Computed values

Formula  System  Method  Remark  Result
freestanding HfO2 membrane with (110) faces and 8 cation layers, derived from the polar oIII polymorph (Pca2_1)  polar c axis, coverage of 4 H2O per 36 Å² on each face  one-shot HSE06 on r²SCAN+rVV10 orbitals and geometries  not checked against measurements; some molecules are loosely bound and turn easily; sensitive to the arrangement of H; the k-mesh can miss a band edge  electron affinity E_vac − EC (bulk EC, avg. of both faces) 1.24 eV
T-phase (P42/nmc) ZrO2 (112) film with 8 layers of metal ions and vacuum on both sides  indexing cell 3.6 Å × 3.6 Å × 5.2 Å, O-to-NH substitution density of 1 per 37 Å² per side  HSE06 on r²SCAN+rVV10 geometries  not checked against measurements; it may have no barrier to the lower form; sensitive to the arrangement of H; only metastable; the k-mesh can miss a band edge  electron affinity E_vac − EC (bulk EC, avg. of both faces) 2.12 eV
unsupported (110) nanosheet comprising 12 cationic layers of m-Hf0.5Zr0.5O2 (P21/c)  Hf and Zr alternating from plane to plane, clean and uncapped  r²SCAN+rVV10  not checked against measurements; the k-mesh can miss a band edge  electron affinity (EA) from the bulk conduction band minimum, higher-vacuum-level face 1.90 eV; electron affinity from the bulk CBM at the surface with the lower vacuum level 1.78 eV